Simulation summary

When the reaction Rh(C2H4)2(Cp)* + H* → Rh(C2H4)2* + CpH* on Si-terminated MnP-type RhSi(011) (axes b < a < c) is calculated with optB88-vdW//rev-vdW-DF2 (remark: the same calculation in rev-vdW-DF2 missed its lab check; DFT didn't follow the whole path), the activation energy E_a (reference: reactants adsorbed separately) is 0.91 eV.

We ran B2GP-PLYP-D3(BJ)//ωB97X-D3(BJ) on the gas-phase dissociative electron attachment e⁻ + AsH2Me → AsH2⁻ + CH3 (remark: not checked against measurements) and found that its thermochemical threshold at 0 K is 1.45 eV.

When an isolated 0.64 nm thick (0001) slab of Ru (elemental ruthenium) (P63/mmc) (3 atomic layers) is calculated with PBEsol on rescaled r²SCAN geometries (remark: not checked against measurements), the excess energy with respect to bulk at 0 K is 0.766 eV atom⁻¹ and the excess energy per unit nominal surface area at 0 K is 2.93 J/m2.

We ran PBEsol ΔSCF on HSE06 geometries on a Si atom (bonded to 4 O at 1.60 to 1.63 Å; 5.7 Å into the amorphous SiO2 from the interface) in a stack of SiO2/Si(001) (model 2) (remark: atoms' shifts narrowly missed their lab check; one small model of the interface; the frozen core made Si's shifts 12% too large in test molecules; includes this model's interface dipole) and found that its Si 2p CLS vs. mean BE inside the Si is 3.90 eV, its Si 2p XPS shift (initial-state part, referenced to the average peak position inside the Si) is 1.51 eV and its total minus initial-state Si 2p core-level shift (both relative to the mean line inside the Si) is 2.39 eV.

We ran r2SCAN on a Ga atom (bonded to 4 O; 3.50 Å from the defect) at interstitial H (charge -1; as a hydroxyl; nearest metals Zn at 2.4 Å, Zn at 2.5 Å, In at 2.8 Å, In at 2.9 Å and In at 2.9 Å) in amorphous multicomponent oxide with In, Ga and Zn cations in a mole ratio of 2:2:1 (remark: not checked against measurements; a learned potential made the glass; metals trap two of the electrons, and in HSE06 such forms are almost never as stable as charge +1; includes a lasting rearrangement of the glass; without the cell's charged background, about 0.2 eV higher per unit of positive charge; with the core hole its sign may differ) and found that its ΔE_B(Ga 1s, initial state) with respect to the pristine-film Ga average is -0.12 eV and its ΔE_B(Ga 1s, initial state) with respect to the same site in the defect-free cell is 0.07 eV.

We ran LC-ωPBE-D3(BJ)/SMD//B3LYP-D4 on the aqueous cleavage of the Ga-O bond of Ga(OH)2(H2O)-OGa(OH)2(H2O) (a cluster model of Ga2O3) by NH3 (3 further explicit waters, etchant at 1 mol/L, a path on which the metal first binds the new group) (remark: this method missed its lab check; includes the metal's uptake of water; the metal may hold too few waters; forms with a further bridge, which can be much lower, were left out) and found that its Gibbs energy change ΔG for forming the prereaction complex from the separated reactants at 25 °C is -19.9 kJ/mol, its first transition-state free energy referenced to the reactants at infinite separation (gallium–nitrogen bond formation, 25 °C) is 20.6 kJ/mol, its free energy at 25 °C of the intermediate with the bond unbroken and a new non-aqua ligand on the metal centre, relative to the isolated reactants is -13.5 kJ/mol, its Gibbs energy of the Ga–O cleavage transition state (TS2) at 25 °C measured from the reactants at infinite separation is 15.1 kJ/mol and its G_rel of the product complex (25 °C, reference: infinitely separated reactants) is -3.8 kJ/mol.

We ran HSE06 on r²SCAN geometries on an O atom (bonded to 3 In and 1 Zn; to 4 In and 1 Zn without the defect; 3.42 Å from the defect) at an O vacancy (charge +2; the missing O was bonded to 4 In; nearest metals In at 1.8 Å, In at 2.2 Å, In at 2.2 Å, In at 2.8 Å and In at 3.6 Å) in amorphous multicomponent oxide with In, Ga and Zn cations in a mole ratio of 5:1:6 (remark: such values missed their lab check; a learned potential made the glass; includes a lasting rearrangement of the glass) and found that its ¹⁷O C_Q is 1.85 MHz.

When cyclo[CH2CH2CH2CH2CH]* → cyclo[CH2CH2CH2CHCH]* + H* on θ-CuAl2(001) with Al termination is calculated with harmonic transition-state theory on optB88-vdW//rev-vdW-DF2 (remark: the same calculation in rev-vdW-DF2 missed its lab check on barriers), the log10 k_fwd (s⁻¹) at 200 °C is 3.5, the log10 k_fwd (s⁻¹) at 300 °C is 5.2, the log10 k_fwd (s⁻¹) at 400 °C is 6.3 and the log10(k_rev/s⁻¹) at 300 °C, per site at unit coverages is 5.4.

We ran r2SCAN on an O atom (bonded to 3 Ga; 2.92 Å from the defect) at an O vacancy (charge +2; the missing O was bonded to 3 Ga; nearest metals Ga at 2.0 Å, Ga at 2.2 Å, Ga at 2.3 Å, Ga at 3.2 Å and Ga at 3.9 Å) in amorphous In-Ga-O with In:Ga = 1:5 (remark: not checked against measurements; a learned potential made the glass; without the cell's charged background, about 0.2 eV higher per unit of positive charge; with the core hole its sign may differ) and found that its ΔE_B(O 1s, initial state) with respect to the pristine-film O average is 0.11 eV and its ΔE_B(O 1s, initial state) with respect to the same site in the defect-free cell is 0.42 eV.

When NH3* dissociation to NH2* + H* on NH/Rh(111) with 6.0 NH species/nm² (1.01 nm² cell) is calculated with rev-vdW-DF2 (remark: not checked against measurements), the surface reaction energy ΔE, each adsorbate in its own cell is 0.25 eV.

We ran rev-vdW-DF2 on the band of the antisymmetric Si-H stretch of SiH3 bonded to Si (2 modes per cell) at the reacting site before the step Si2H5* → SiH* + SiH4(g) (at two bonded surface atoms (Si-Si2H5 and Si-H)) on otherwise H-terminated Si(110) (1.3 nm² cell) and found that its mean bond distance of the stretching bonds is 1.496 Å.

When Mg-doped wurtzite ZnO with Mg on 50% of cation sites ((0001) film at -3% biaxial strain, one quasi-random Zn24Mg24O48 cell, lowest unconstrained path found for polarization reversal in 48 formula units) is calculated with r²SCAN+rVV10 (remark: not checked against measurements), the barrier height for polarization switching is 68.7 meV per formula unit.

When SiC (carborundum) (P63mc) (4H polytype, in shear on (0001) along [1-100], other stresses relaxed) is calculated with PBEsol (remark: not checked against measurements; the crystal gives way abruptly), the shear strain (engineering) at peak stress is 28 %.

When the gas-phase reaction Nb((CH3)3CN)(N(CH3)2)3 → Nb((CH3)3CN)(N(CH3)2)2 + N(CH3)2 is calculated with a collision-limit estimate on r²SCAN-D4//PBE0-D3(BJ) with Lindemann falloff (remark: not checked against measurements), the log10 of the upper limit to the rate constant in s⁻¹ at 300 °C in 100 Pa of N2 is -9.4.

When rutile TiO2 with 2 Pb for Ti and 2 O vacancies in 8 formula units (lowest arrangement found, stress-free, space group Cm) is calculated with r²SCAN+rVV10 (remark: not checked against measurements; the rutile cell is probably only metastable; the rutile cell is partly reconstructed), the effective coordination number (ECoN) of Pb is 4.4, the maximum atomic displacement of Pb relative to its ideal position is 1.42 Å and the maximum atomic displacement of O relative to its ideal position is 0.19 Å.

We ran r²SCAN+rVV10 on one He atom in amorphous TiO2 (at one cell's bottleneck, centred 1.77 Å from the nearest atom of the undisturbed glass, closest contact He to O 2.03 Å, at the transition state) (remark: a learned potential made the glass; what the saddle joins is unconfirmed; the barrier is only a lower bound for its path) and found that its Bader atomic charge Q(He) is -0.04 e, its maximum displacement d_max of any glass atom is 0.31 Å and its energy cost of deforming the glass is 0.33 eV.

When a Zn atom (neighbours O at 1.91, 1.91, 1.93 and 2.09 Å; nearest metal Zn at 2.87 Å; 2.53 Å from the defect) at interstitial H (charge 0; as H on metal; nearest metals Zn at 1.8 Å, In at 2.4 Å, Zn at 2.5 Å, In at 2.9 Å and Ga at 3.2 Å) in amorphous InGaZnO4 of low density (5.53 g/cm³) is calculated with HSE06 on r²SCAN geometries (remark: a learned potential made the glass; this form is never the stable one in HSE06), the spin-up minus spin-down s-electron count in the atomic PAW sphere is -0.002 electrons, the p-orbital spin population in the atom's PAW sphere is -0.002 electrons and the l = 2 spin population in the atom's PAW augmentation sphere is 0.001 electrons.

When a Zn atom (bonded to 5 O; 3.11 Å from the defect) at interstitial H (charge +1; as a hydroxyl; nearest metals Zn at 2.3 Å, Zn at 2.6 Å, In at 2.6 Å, In at 2.6 Å and Ga at 2.8 Å) in amorphous multicomponent oxide with In, Ga and Zn cations in a mole ratio of 5:1:3 is calculated with r2SCAN (remark: not checked against measurements; a learned potential made the glass; without the cell's charged background, about 0.2 eV higher per unit of positive charge; with the core hole its sign may differ), the ΔE_B(Zn 1s, initial state) with respect to the pristine-film Zn average is -0.15 eV and the ΔE_B(Zn 1s, initial state) with respect to the same site in the defect-free cell is 0.04 eV.

We ran PBE0-D3(BJ) on gaseous [Al(NMe2)3]2 and found that its shortest Al-N bond length (center to ligand) is 1.799 Å, its longest Al-N bond length, centre to ligand is 1.973 Å, its intrinsic atomic orbital charge on the central Al is 1.16 e, its net Bader charge on the Al center is 2.47 e and its r(M···M) between the two central atoms is 2.794 Å.

We ran r²SCAN with semicore states on an In atom (bonded to 6 O at 2.11 to 2.32 Å) in amorphous multicomponent oxide with In, Ga and Zn cations in a mole ratio of 10:1:1 (defect-free, quenched sample 2) (remark: such values missed their lab check, which had only other elements; a learned potential made the glass; the sign means little, as η is near 1) and found that its ¹¹⁵In nuclear quadrupole coupling constant (C_Q) is -171 MHz.

When the gas-phase reaction Ge(OiPr)4 → Ge(OiPr)3 + OiPr is calculated with ωB97M(2)//PBE0-D3(BJ) (remark: not checked against measurements), the DH_298 (bond dissociation enthalpy) is 402.1 kJ/mol.

We ran PBE0-D3(BJ)/SMD//B3LYP-D4 on oxidation by aqueous ClO⁻ of the Si–H bond in silicon modeled as a Si(SiH3)3–H cluster (3 further explicit waters, etchant at 1 mol/L, an alternative to the lowest path found, one-step oxidation) (remark: this method missed its lab check) and found that its ΔG‡(25 °C, largest rise from reactants or any earlier minimum) is 82.8 kJ/mol.

We ran RPBE-D3//r²SCAN+rVV10 on InMe3 adsorbed on aminated monoclinic HfO2(001), with 3.8 bridging NH2 and 3.8 bridging OH per nm² (coverage 0.95 per nm², intact) (remark: not checked against measurements; the surface is metastable, as it has a lower form) and found that its E_ad (negative values indicate attraction to the surface) is -0.94 eV.

When the Mo(PF3)_ads → Mo_ads + PF3_ads step on the Si-terminated Mo3Si(110) surface is calculated with harmonic transition-state theory on rev-vdW-DF2 (remark: this method missed its lab check on barriers; no saddle was found on the path), the log10 k_fwd (s⁻¹) at 200 °C is 2.4, the log10 k_fwd (s⁻¹) at 300 °C is 4.6, the log10 k_fwd (s⁻¹) at 400 °C is 6.1 and the log10(k_rev/s⁻¹) at 300 °C, per site at unit coverages is 4.4.